| Compound | Symmetry | Theory | Result |
|---|---|---|---|
| YScAl2N4 | P4mm | PBEsol | lowest optical phonon at the zone centre (negative if imaginary) -195.1 cm⁻¹ |
| orthorhombic TiNiAl$_{4}$ | Amm2 | r²SCAN | resistivity at 300 K 22.8 μΩ cm |